intermediate in the aqueous cleavage of the Ti-N bond of Ti(OH)<sub>3</sub>-NH<sub>2</sub> (a cluster model of the oxidised surface of a nitride of Ti) by HCl, 3 further explicit waters, etchant at 1 mol/L, its parts already together, a path on which the metal first binds the new group; at this point: with the bond whole and a new group other than water on the metal by B3LYP-D4/C-PCM → Ti(central)–N(leaving) bond length 2.185 Å, d(Ti–Cl) of the new bond 2.456 Å, entering group–reaction centre–leaving group bond angle 86 deg
the transition state in the aqueous cleavage of the Ti-N bond of Ti(OOH)(OH)2-NHTi(OH)3 (a cluster model of titanium nitride in peroxide) by acid hydrolysis with H3O⁺, 3 further explicit waters, etchant at 1 mol/L, hydrolysis; at this point: Ti-N breaks by B3LYP-D4/C-PCM → Ti(central)–N(leaving) bond length 2.573 Å, abs(ν<sub>imag</sub>) 138 cm⁻¹